First-principles data

* glassy InGaZnO₄, O atom (bonded to 2 In, 1 Ga and 1 Zn; 3.19 Å from the defect) at an O vacancy holding one H (charge +1; as H on metal; the missing O was bonded to 3 In and 1 Ga; nearest metals In at 2.1 Å, In at 2.2 Å, Ga at 2.3 Å, In at 2.3 Å and Ga at 3.3 Å): r2SCAN meta-GGA (remark: not checked against measurements; a learned potential made the glass; without the cell's charged background, about 0.2 eV higher per unit of positive charge; with the core hole its sign may differ) initial-state O 1s binding-energy shift (relative to its element's mean in the defect-free film) 0.75 eV, initial-state O 1s binding-energy shift (relative to the same atom without the defect) 0.07 eV
* amorphous oxide of Ga and Zn in the atomic ratio 5:1, O atom (bonded to 3 Ga; 3.75 Å from the defect) at an O vacancy holding one H (charge +1; as H on metal; the missing O was bonded to 2 Ga and 1 Zn; nearest metals Ga at 1.9 Å, Ga at 2.0 Å, Ga at 3.2 Å, Ga at 3.3 Å and Zn at 3.5 Å): r2SCAN meta-GGA (remark: not checked against measurements; a learned potential made the glass; without the cell's charged background, about 0.2 eV higher per unit of positive charge; with the core hole its sign may differ) initial-state O 1s binding-energy shift (relative to its element's mean in the defect-free film) 0.18 eV, initial-state O 1s binding-energy shift (relative to the same atom without the defect) -0.25 eV
* a-InGaZnO (In:Ga:Zn = 3:1:2), O atom (bonded to 2 In and 2 Zn; 2.69 Å from the defect) at an O vacancy holding one H (charge -1; as H on metal; the missing O was bonded to 3 In and 1 Zn; nearest metals Zn at 1.7 Å, In at 2.1 Å, In at 2.4 Å, In at 2.5 Å and In at 3.5 Å): r2SCAN meta-GGA (remark: not checked against measurements; a learned potential made the glass; it may ionize in a larger cell; metals trap two of the electrons, and in HSE06 such forms are almost never as stable as charge +1; without the cell's charged background, about 0.2 eV higher per unit of positive charge; with the core hole its sign may differ) initial-state O 1s binding-energy shift (relative to its element's mean in the defect-free film) 0.49 eV, initial-state O 1s binding-energy shift (relative to the same atom without the defect) 0.02 eV
* amorphous oxide of In and Zn in the atomic ratio 1:1, O atom (bonded to 4 Zn; 3.07 Å from the defect) at an O vacancy holding one H (charge +1; as H on metal; the missing O was bonded to 3 In and 1 Zn; nearest metals Zn at 2.0 Å, In at 2.2 Å, In at 2.2 Å, In at 2.7 Å and Zn at 3.3 Å): r2SCAN meta-GGA (remark: not checked against measurements; a learned potential made the glass; without the cell's charged background, about 0.2 eV higher per unit of positive charge; with the core hole its sign may differ) initial-state O 1s binding-energy shift (relative to its element's mean in the defect-free film) -0.17 eV, initial-state O 1s binding-energy shift (relative to the same atom without the defect) 0.07 eV
* a-InGaZnO (In:Ga:Zn = 1:1:4), O atom (bonded to 1 In and 3 Zn; 3.11 Å from the defect) at an O vacancy holding one H (charge -1; as H on metal; the missing O was bonded to 4 Zn; nearest metals Zn at 1.9 Å, Zn at 2.1 Å, Zn at 2.1 Å, Zn at 2.8 Å and Zn at 3.0 Å): r2SCAN meta-GGA (remark: not checked against measurements; a learned potential made the glass; it may ionize in a larger cell; metals trap two of the electrons, and in HSE06 such forms are almost never as stable as charge +1; without the cell's charged background, about 0.2 eV higher per unit of positive charge; with the core hole its sign may differ) initial-state O 1s binding-energy shift (relative to its element's mean in the defect-free film) 0.23 eV, initial-state O 1s binding-energy shift (relative to the same atom without the defect) 0.04 eV
* a-InGaZnO (In:Ga:Zn = 1:2:1), O atom (bonded to 2 In and 2 Ga; 3.51 Å from the defect) at interstitial H (charge -1; as H on metal; nearest metals Zn at 1.6 Å, In at 1.9 Å, Ga at 2.8 Å, In at 2.9 Å and In at 2.9 Å): r2SCAN meta-GGA (remark: not checked against measurements; a learned potential made the glass; usually not the lowest form at this charge; without the cell's charged background, about 0.2 eV higher per unit of positive charge; with the core hole its sign may differ) initial-state O 1s binding-energy shift (relative to its element's mean in the defect-free film) -0.10 eV, initial-state O 1s binding-energy shift (relative to the same atom without the defect) -0.10 eV
* amorphous oxide of In and Zn in the atomic ratio 1:3, O atom (bonded to 2 In and 2 Zn; 3.97 Å from the defect) at interstitial H (charge -1; as a hydroxyl; nearest metals Zn at 2.4 Å, In at 2.5 Å, Zn at 2.6 Å, In at 2.6 Å and Zn at 2.8 Å): r2SCAN meta-GGA (remark: not checked against measurements; a learned potential made the glass; metals trap two of the electrons, and in HSE06 such forms are almost never as stable as charge +1; includes a lasting rearrangement of the glass; without the cell's charged background, about 0.2 eV higher per unit of positive charge; with the core hole its sign may differ) initial-state O 1s binding-energy shift (relative to its element's mean in the defect-free film) 0.06 eV, initial-state O 1s binding-energy shift (relative to the same atom without the defect) -0.16 eV
* a-InGaZnO (In:Ga:Zn = 4:1:1), O atom (bonded to 4 In; 3.77 Å from the defect) at interstitial H (charge +1; as a hydroxyl; nearest metals In at 2.4 Å, In at 2.6 Å, In at 2.7 Å, Zn at 2.7 Å and In at 3.1 Å): r2SCAN meta-GGA (remark: not checked against measurements; a learned potential made the glass; without the cell's charged background, about 0.2 eV higher per unit of positive charge; with the core hole its sign may differ) initial-state O 1s binding-energy shift (relative to its element's mean in the defect-free film) -0.08 eV, initial-state O 1s binding-energy shift (relative to the same atom without the defect) 0.18 eV
* a-InGaZnO (In:Ga:Zn = 2:1:1), O atom (bonded to 1 In, 1 Ga and 1 Zn; 2.28 Å from the defect) at interstitial H (charge -1; as a hydroxyl; nearest metals Ga at 2.5 Å, Ga at 2.6 Å, In at 2.8 Å, Ga at 3.1 Å and Ga at 3.1 Å): r2SCAN meta-GGA (remark: not checked against measurements; a learned potential made the glass; it may ionize in a larger cell; metals trap two of the electrons, and in HSE06 such forms are almost never as stable as charge +1; includes a lasting rearrangement of the glass; without the cell's charged background, about 0.2 eV higher per unit of positive charge; with the core hole its sign may differ) initial-state O 1s binding-energy shift (relative to its element's mean in the defect-free film) 0.15 eV, initial-state O 1s binding-energy shift (relative to the same atom without the defect) 0.03 eV
* amorphous In-Ga oxide (In:Ga = 3:1), O atom (bonded to 4 In; 2.99 Å from the defect) at an O vacancy (charge 0; the missing O was bonded to 3 In; nearest metals In at 1.7 Å, In at 2.0 Å, In at 2.1 Å, In at 3.7 Å and In at 3.7 Å): r2SCAN meta-GGA (remark: not checked against measurements; a learned potential made the glass; the structure isn't a minimum in HSE06; it may ionize in a larger cell; with the core hole its sign may differ) initial-state O 1s binding-energy shift (relative to its element's mean in the defect-free film) 0.15 eV, initial-state O 1s binding-energy shift (relative to the same atom without the defect) 0.23 eV
* a-InGaZnO (In:Ga:Zn = 3:1:1), O atom (bonded to 3 In and 1 Ga; 3.17 Å from the defect) at an O vacancy holding one H (charge +1; as H on metal; the missing O was bonded to 2 In and 1 Zn; nearest metals In at 1.8 Å, Zn at 1.9 Å, In at 2.1 Å, In at 3.3 Å and Zn at 3.4 Å): r2SCAN meta-GGA (remark: not checked against measurements; a learned potential made the glass; includes a lasting rearrangement of the glass; without the cell's charged background, about 0.2 eV higher per unit of positive charge; with the core hole its sign may differ) initial-state O 1s binding-energy shift (relative to its element's mean in the defect-free film) -0.02 eV, initial-state O 1s binding-energy shift (relative to the same atom without the defect) 0.13 eV
* amorphous In-Ga-Zn oxide (In:Ga:Zn = 2:1:3), O atom (bonded to 2 In and 1 Ga; 1.78 Å from the defect) at interstitial H (charge +1; as a hydroxyl; nearest metals Ga at 2.4 Å, In at 2.6 Å, In at 2.7 Å, In at 2.8 Å and In at 3.1 Å): r2SCAN meta-GGA (remark: not checked against measurements; a learned potential made the glass; without the cell's charged background, about 0.2 eV higher per unit of positive charge; with the core hole its sign may differ) initial-state O 1s binding-energy shift (relative to its element's mean in the defect-free film) 0.28 eV, initial-state O 1s binding-energy shift (relative to the same atom without the defect) 0.22 eV
* a-InGaZnO (In:Ga:Zn = 1:1:2), O atom (bonded to 1 In, 1 Ga and 2 Zn; 3.35 Å from the defect) at an O vacancy holding one H (charge +1; as H on metal; the missing O was bonded to 2 In and 2 Zn; nearest metals In at 1.9 Å, Zn at 2.5 Å, In at 2.6 Å, Zn at 3.0 Å and Zn at 3.4 Å): r2SCAN meta-GGA (remark: not checked against measurements; a learned potential made the glass; without the cell's charged background, about 0.2 eV higher per unit of positive charge; with the core hole its sign may differ) initial-state O 1s binding-energy shift (relative to its element's mean in the defect-free film) -0.03 eV, initial-state O 1s binding-energy shift (relative to the same atom without the defect) -0.20 eV
* amorphous In-Zn oxide (In:Zn = 2:1), O atom (bonded to 2 In and 1 Zn; to 3 In and 1 Zn without the defect; 3.61 Å from the defect) at interstitial H (charge +1; as a hydroxyl; nearest metals Zn at 2.4 Å, In at 2.7 Å, In at 2.7 Å, Zn at 2.8 Å and In at 2.9 Å): r2SCAN meta-GGA (remark: not checked against measurements; a learned potential made the glass; includes a lasting rearrangement of the glass; without the cell's charged background, about 0.2 eV higher per unit of positive charge; with the core hole its sign may differ) initial-state O 1s binding-energy shift (relative to its element's mean in the defect-free film) -0.21 eV, initial-state O 1s binding-energy shift (relative to the same atom without the defect) 0.04 eV
* amorphous In-Ga-Zn oxide (In:Ga:Zn = 5:1:6), O atom (bonded to 2 In and 2 Zn; 3.42 Å from the defect) at an O vacancy holding one H (charge -1; as H on metal; the missing O was bonded to 2 In and 2 Zn; nearest metals In at 1.6 Å, In at 1.9 Å, In at 2.5 Å, Zn at 2.5 Å and Zn at 2.8 Å): r2SCAN meta-GGA (remark: not checked against measurements; a learned potential made the glass; it may ionize in a larger cell; metals trap two of the electrons, and in HSE06 such forms are almost never as stable as charge +1; includes a lasting rearrangement of the glass; without the cell's charged background, about 0.2 eV higher per unit of positive charge; with the core hole its sign may differ) initial-state O 1s binding-energy shift (relative to its element's mean in the defect-free film) 0.10 eV, initial-state O 1s binding-energy shift (relative to the same atom without the defect) -0.05 eV
* amorphous oxide of In and Ga in the atomic ratio 1:2, O atom (bonded to 3 In and 1 Ga; 3.35 Å from the defect) at an O vacancy (charge +2; the missing O was bonded to 2 In and 2 Ga; nearest metals In at 2.1 Å, Ga at 2.4 Å, Ga at 2.5 Å, In at 2.5 Å and Ga at 3.6 Å): r2SCAN meta-GGA (remark: not checked against measurements; a learned potential made the glass; without the cell's charged background, about 0.2 eV higher per unit of positive charge; with the core hole its sign may differ) initial-state O 1s binding-energy shift (relative to its element's mean in the defect-free film) -0.27 eV, initial-state O 1s binding-energy shift (relative to the same atom without the defect) 0.11 eV
* amorphous oxide of In and Ga in the atomic ratio 1:5, O atom (neighbours Ga at 1.81 Å (which has 4 O), Ga at 1.97 Å (5 O), In at 2.10 Å (5 O); 2.43 Å from the defect) at interstitial H (charge -1; as H on metal; nearest metals Ga at 1.5 Å, Ga at 2.5 Å, In at 2.5 Å, Ga at 3.0 Å and Ga at 3.2 Å): r2SCAN meta-GGA (remark: not checked against measurements; a learned potential made the glass; usually not the lowest form at this charge; includes a lasting rearrangement of the glass; without the cell's charged background, about 0.2 eV higher per unit of positive charge; with the core hole its sign may differ) initial-state O 1s binding-energy shift (relative to its element's mean in the defect-free film) -0.60 eV, initial-state O 1s binding-energy shift (relative to the same atom without the defect) -0.28 eV
* a-InGaZnO (In:Ga:Zn = 5:1:3), O atom (bonded to 2 In and 1 Ga; 3.79 Å from the defect) at interstitial H (charge +1; as a hydroxyl; nearest metals Zn at 2.4 Å, In at 2.7 Å, In at 2.9 Å, In at 2.9 Å and In at 2.9 Å): r2SCAN meta-GGA (remark: not checked against measurements; a learned potential made the glass; includes a lasting rearrangement of the glass; without the cell's charged background, about 0.2 eV higher per unit of positive charge; with the core hole its sign may differ) initial-state O 1s binding-energy shift (relative to its element's mean in the defect-free film) -0.55 eV, initial-state O 1s binding-energy shift (relative to the same atom without the defect) -0.22 eV
* amorphous Ga-Zn oxide (Ga:Zn = 1:1), O atom (bonded to 1 Ga and 2 Zn; 3.14 Å from the defect) at an O vacancy holding one H (charge -1; as H on metal; the missing O was bonded to 2 Ga and 2 Zn; nearest metals Ga at 1.3 Å, Zn at 1.8 Å, Zn at 2.1 Å, Zn at 3.2 Å and Zn at 3.4 Å): r2SCAN meta-GGA (remark: not checked against measurements; a learned potential made the glass; metals trap two of the electrons, and in HSE06 such forms are almost never as stable as charge +1; without the cell's charged background, about 0.2 eV higher per unit of positive charge; with the core hole its sign may differ) initial-state O 1s binding-energy shift (relative to its element's mean in the defect-free film) -0.30 eV, initial-state O 1s binding-energy shift (relative to the same atom without the defect) 0.02 eV
* a-InGaZnO (In:Ga:Zn = 2:1:2), O atom (bonded to 2 In, 1 Ga and 1 Zn; 2.90 Å from the defect) at an O vacancy holding two H (charge +2; as one H on metal and a hydroxyl; the missing O was bonded to 2 In, 1 Ga and 1 Zn; nearest metals Zn at 1.9 Å, In at 2.2 Å, Ga at 2.4 Å, In at 2.6 Å and Zn at 3.2 Å): r2SCAN meta-GGA (remark: not checked against measurements; a learned potential made the glass; without the cell's charged background, about 0.2 eV higher per unit of positive charge; with the core hole its sign may differ) initial-state O 1s binding-energy shift (relative to its element's mean in the defect-free film) 0.40 eV, initial-state O 1s binding-energy shift (relative to the same atom without the defect) -0.10 eV
* amorphous In-Ga-Zn oxide (In:Ga:Zn = 2:2:1), O atom (bonded to 1 In and 2 Ga; 3.85 Å from the defect) at interstitial H (charge +1; as a hydroxyl; nearest metals Zn at 2.5 Å, Zn at 2.7 Å, Ga at 2.8 Å, In at 2.8 Å and In at 2.9 Å): r2SCAN meta-GGA (remark: not checked against measurements; a learned potential made the glass; without the cell's charged background, about 0.2 eV higher per unit of positive charge; with the core hole its sign may differ) initial-state O 1s binding-energy shift (relative to its element's mean in the defect-free film) 0.17 eV, initial-state O 1s binding-energy shift (relative to the same atom without the defect) 0.10 eV